First-principles data

* rhombohedral indium gallium zinc oxide (R3m, no. 160), substitutional Li on the Zn site, modeled as ordered, q = -1 defects at 1E20/cm³, no phonon scattering by electrons or holes: HSE06 (partly with r2SCAN force constants) + T-matrix and Boltzmann transport (remark: the same calculation in r2SCAN missed its lab check on dopants that give free carriers; the defect's scattering is probably a little low; the real, disordered material conducts heat much less well) lattice thermal conductivity perpendicular to the c axis at 300 K 25.0 W/(m K), lattice thermal conductivity along the c axis at 300 K 18.5 W/(m K)